crystal & symmetry & system & functional & remark & calculated band gap E$_{g}$ [eV] \\
\hline
Lu1 Na1 O6 Sb2 & R3 & - & hybrid DFT (HSE06) & - & 3.22 \\
Ge1 Si3 & P$\bar{4}$m2 & +0.75% biaxial strain in the (001) plane & sX-LDA & - & 0.65 \\
Pt2 S1 Se2 Te1 & P3m1 & - & rVV10 & - & 0.00 \\
Cs3SeO4H & P-43m & - & hybrid DFT (HSE06) & - & 3.07 \\
As1 Ge1 Se1 & Pnna & - & HSE06+D3(BJ) & - & 2.36 \\
Al1 B3 N4 & P$\bar{4}$3m & +1.5% uniaxial strain along [111] & hybrid DFT (HSE06) & - & 4.98 \\
Rb2TaNbS6 & Imm2 & - & hybrid DFT (HSE06) & doubtful: the cells may differ in a second way, such as a distortion that only some of them made, so their differences needn't come from the stated change & 2.28 \\
1T-SiTe$_{2}$ & - & -1% uniaxial strain along [11-20] & BEEF-vdW & - & 0.00 \\